When one impact of a neutral 25 eV Ar atom on bare monoclinic HfO2(-111) (incident along the normal, on a line that passes 0.83 Å from O 1.0 Å below the top and 1.46 Å from Hf 1.5 Å below the top, slab at 0 K) is calculated with r2SCAN molecular dynamics (remark: not checked against measurements; one trajectory, not a mean), the kinetic energy of the reflected Ar is 1.84 eV, the share of its energy that the reflected Ar keeps is 7.4 %, the exit angle of the reflected Ar (from the normal) is 13 degrees and the scattering angle of the reflected Ar (from its incident direction) is 167 degrees.

When one impact of a neutral 50 eV Ar atom on bare W(110) (incident along the normal, on a line that passes 0.87 Å from W at the top and 0.84 Å from W 2.1 Å below the top, slab at 0 K) is calculated with r2SCAN molecular dynamics (remark: not checked against measurements; one trajectory, not a mean), the kinetic energy of the reflected Ar is 26.26 eV, the share of its energy that the reflected Ar keeps is 52.5 %, the exit angle of the reflected Ar (from the normal) is 30 degrees and the scattering angle of the reflected Ar (from its incident direction) is 150 degrees.